compound, symmetry, system, theory, remark, result, measured
BaMgTi₂O₆, R3m, -, SevenNet-l3i5+D3(BJ) (machine-learned potential), -, lowest optical phonon frequency at Γ (imaginary shown as negative) -171.6 cm-1, -
GaAl6SbAs6, Cm, -, PET-MAD-S 1.6 (machine-learned potential), -, formation enthalpy -0.52 eV per atom, -
GaAl2InO6, R3, -, GLLB-SC, -, CBM effective mass 0.36 m₀, -
PtCo₃Si₄, R3, -, PBEsol, -, average volume per atom 11.4 Å3/atom, -
HgZnS₂, P3m1, "+1.6% biaxial strain in the (0001) plane, other dimensions held", LDA, doubtful: the gap is so narrow that the bands may be crossed or inverted, calculated electronic band gap 0.12 eV, -
trirutile-type MgTa₂O₆, -, at 16 GPa, PBEsol, -, directionally averaged hole effective mass (harmonic mean) 1.792 m₀, -
TaGe, F-43m, -, rSCAN, -, calculated electronic band gap 0.00 eV, -
NaCl-type SnSb, -, +0.5% uniaxial strain along [001], LDA, -, lowest optical phonon frequency at Γ (imaginary shown as negative) 75.02 cm-1, -
Co₄Hf₄Si₇, I4/mmm, -, PBE, -, lattice parameter along the a axis 12.86 angstrom; c 5.043 angstrom; theoretical density 9.135 g/cc; average distance from each atom to its closest neighbor 2.469 angstrom; minimum first-shell distance around Si 2.358 angstrom; maximum first-shell bond length around silicon 2.819 angstrom, "a = 12.73, c = 5.02 Å (Co4Zr4Ge7 type)"
WMoO₆, P2₁, -2.25% uniaxial strain along [010], PBEsol, -, maximum first-shell bond length around tungsten 2.160 angstrom; strain averaged over the two transverse directions -0.263 %, -
In₃GaO₆, R3, -, PBE, -, average volume per atom 12.4 Å3/atom, -
Pd₃Ag, I4/mmm, -, MACE-MPA-0 (machine-learned potential), -, B0 127 GPa, -
ZrTi₂Hf₂N₅, R3m, -, PET-MAD-S 1.6 (machine-learned potential), -, average volume per atom 10.9 Å3/atom, -
Co₃Pt₃Ni₂, R3m, -, PBEsol, -, N(E) within ~0.2 eV of EF 1.249 states/eV per atom; spin polarisation in the vicinity of the Fermi level -66.03 %; largest on-site spin moment 1.937 μ_B, -
Ge3Si2, R-3m, +2.4% biaxial strain in the (0001) plane, Tersoff (force field), -, energy difference ΔE with respect to the unstrained lattice 14.60 meV/atom; mean in-plane stress σ∥ (positive = tensile) 4.365 GPa, -
CuAl₅, Pmmn, at 1.5 GPa, r2SCAN, -, average volume per atom 14.9 Å3/atom, -
rock-salt InP, Fm-3m, -, SevenNet-l3i5 (machine-learned potential), -, Voigt–Reuss–Hill shear modulus 26.29 GPa; Young's modulus (Voigt–Reuss–Hill average) 70.66 GPa; elastic stiffness coefficient c11 123.9 GPa; elastic stiffness coefficient c12 50.99 GPa; elastic stiffness coefficient c44 21.08 GPa, "InP (F-43m): shear modulus = 34 GPa, Young's modulus = 95 GPa (polycrystal)"
CdCl₂, -, freestanding sheet, HSE06@PBE, -, electron affinity χ 3.66 eV, -
PdAuSn₈, C222, -, PBEsol, -, average volume per atom 24.2 Å3/atom, -
RuNiAl₄, R-3m, "+3% biaxial strain in the (10-10) plane, other dimensions held", PBEsol, -, average distance from each atom to its closest neighbor 2.506 angstrom; minimum first-shell distance around Ru 2.521 angstrom; maximum first-shell bond length around ruthenium 2.601 angstrom, -
YMoSi, P4/nmm, -, WC+SOC, -, N(E) within ~0.2 eV of EF 0.768 states/eV per atom, -
HfZrN₂, P-6m2, -, PBEsol, -, N(E) within ~0.2 eV of EF 0.759 states/eV per atom; average Fermi velocity 3.105 10⁵ m/s, -
FeNi₂Cu, R3m, -, PBEsol, -, net spin moment 0.83 μB per atom, -
Ti₂GaAl, P4/mmm, "+2.25% biaxial strain in the (001) plane, other dimensions held", LDA, without LO-TO splitting, highest optical phonon frequency at Γ 291 cm-1, -